amorphous oxide with a metal composition of In:Ga:Zn = 1:2:1, Zn atom (bonded to 4 O; 3.90 Å from the defect) at interstitial H (charge -1; as a hydroxyl; nearest metals In at 2.5 Å, Zn at 2.6 Å, In at 2.7 Å, In at 2.7 Å and Zn at 2.8 Å)
functional: r²SCAN
remark: not checked against measurements; a learned potential made the glass; it may ionize in a larger cell; metals trap two of the electrons, and in HSE06 such forms are almost never as stable as charge +1; includes a lasting rearrangement of the glass; without the cell's charged background, about 0.2 eV higher per unit of positive charge; with the core hole its sign may differ
Zn 1s XPS binding energy shift (initial-state approximation) referenced to the mean of all Zn sites in the defect-free film: 0.14 eV
initial-state zinc 1s core-electron binding energy minus that of the same atom without the defect: -0.07 eV

Si(111)(2×2) surface reconstructed with adatoms and rest atoms, no adsorbates, etch step CH2F2(g) → CH2F (on 1 Si) + F (on 1 Si) (CH2F2 breaking its C-F bond), cell area 1.54 nm²
functional: rev-vdW-DF2//r²SCAN+rVV10
remark: not checked against measurements
adsorption energy of the reactant in the initial state, negative when bound: -0.25 eV
ΔE from the separated reactants to the product: -3.04 eV

clean (010) surface of β-Ga$_{2}$O$_{3}$, surface O atom (bonded to 2 Ga, and to Mo of the adsorbate; 0.2 Å below the adsorbate-free surface's top heavy atom) beside reacted MoF6 (split into F4Mo (on Ga and O) and 2 × F (on Ga)), adsorption density 0.73 nm⁻²
functional: PBEsol ΔSCF on r²SCAN+rVV10 geometries
remark: its lab check passed, but had no case like this; the surface is metastable, as it has a lower form; other products may be lower; less sure, as electrons probably drifted into a level that the hole pulls down
O 1s binding energy (referenced to the vacuum level of the adsorbate-free surface, calibrated to one measured line): 537.68 eV
ΔE$_{B}$(O 1s) relative to the substrate line: 1.25 eV

H⁺ release from aqueous [Au(SO$_{4}$)(H$_{2}$O)$_{3}$]⁺ to form dissolved [Au(SO$_{4}$)(OH)(H$_{2}$O)$_{2}$], ligand, in any protonation state: sulfate
functional: ωB97M-V/SMD//B3LYP-D4 with 12 explicit outer waters
remark: this method missed its lab check; the method's mean absolute error on like measurements is 1.6 log units
negative base-10 logarithm of the acid dissociation constant at 25 °C: -1.7
standard reaction Gibbs energy at 25 °C: -9.8 kJ mol⁻¹

CH$_{3}$CHI adsorbate on Ru(0001) with an existing adlayer of 1.9 C5H4Me per nm², A = 1.59 nm²
functional: r²SCAN+rVV10//rev-vdW-DF2
remark: the same calculation in rev-vdW-DF2 missed its lab check on clean surfaces; an adsorbed state may be short-lived; the clean surface's cell may differ in width
adsorption energy relative to that on the clean surface (positive = destabilized): 0.21 eV

adsorbed atomic Cl on Si-terminated NiSi$_{2}$(111) precovered with CH$_{3}$ at 3.5 × 10¹⁴ cm⁻², A = 1.15 nm²
functional: rev-vdW-DF2
adsorbate net charge from Bader charge analysis: -0.73 e
adsorption-induced work function change: 0.24 eV
upper end of the adsorbate's harmonic vibrational spectrum: 287 cm⁻¹

extra carbon atom in an interstitial position near the Al$_{2}$O$_{3}$/SiC(0001) boundary (4H polytype), depth 1.7 Å in a-Al$_{2}$O$_{3}$ from interface 2 with the C face (000$\bar{1}$) of 4H-SiC, bonding 1Al+2O (charge 0) and 2Al+1O (charge -4)
functional: HSE06
remark: one site in one model; involves a charge that breaks a bond of the interface's own; the defect moves or rebonds away from this site
total spin magnetization in charge state -3: 1 μ_B
nearest-neighbor distance of the C atom, to O, charge state -3: 1.200 Å
IAO partial charge on C (charge state -3): 0.07 e
largest atomic Hirshfeld spin population, on C, charge state -3: 0.43 μ_B

Os$_{2}$Al$_{3}$ (I4/mmm, tetragonal), N at a vacancy of Os near Os on Al's site, replacing one 2a Al atom
functional: r²SCAN
remark: it's magnetic in only some functionals
relaxation volume in a 245-site supercell: 2.7 Å³
shortest defect–Al distance: 1.81 Å
Bader charge of the N defect atom: -2.64 e

amorphous oxide with a metal composition of In:Ga:Zn = 2:1:2, O atom (bonded to 2 In, 1 Ga and 1 Zn; 3.70 Å from the defect) at interstitial H (charge +1; as a hydroxyl; nearest metals Zn at 2.5 Å, In at 2.6 Å, In at 2.7 Å, Zn at 2.9 Å and In at 3.1 Å)
functional: LAK on r²SCAN geometries
remark: such values missed their lab check; a learned potential made the glass
¹⁷O quadrupolar coupling constant C_Q: -2.24 MHz

amorphous ternary oxide containing indium and gallium in a mole ratio of 1 to 2, In atom (bonded to 6 O; 3.23 Å from the defect) at an O vacancy holding one H (charge -1; as H on metal; the missing O was bonded to 2 Ga; nearest metals Ga at 1.4 Å, Ga at 1.7 Å, Ga at 2.6 Å, In at 2.9 Å and In at 3.5 Å)
functional: r²SCAN
remark: such values missed their lab check, which had only other elements; a learned potential made the glass; metals trap two of the electrons, and in HSE06 such forms are almost never as stable as charge +1
¹¹⁵In C_Q: 242 MHz
EFG tensor asymmetry: 0.37

bare (001) surface of monoclinic HfO$_{2}$, C atom (bonded to H, 2 C and Hf; one of 5 alike) of intact adsorbed HfCp(NMe2)3, adsorption density 0.95 nm⁻²
functional: r²SCAN+rVV10
remark: the surface is metastable, as it has a lower form; partly dissociated, with a bond stretched by over 18%; a bond of the surface opens
bond length d(C-H): 1.08 Å
minimum C–C bond length: 1.41 Å
maximum C–C bond length: 1.42 Å
bond length d(C-Hf): 2.55 Å
height h above the top non-H atom of the adsorbate-free slab: 2.6 Å

the transition state of the gas-phase ligand exchange TaF5 + In(CH3)3 → Ta(CH3)F4 + In(CH3)2F, singlet path, step 2 of 2
functional: ωB97X-D3(BJ)
magnitude of the imaginary vibrational frequency: 81 cm⁻¹
Hirshfeld group charge Q of the atoms originating from the first reactant: -0.30 e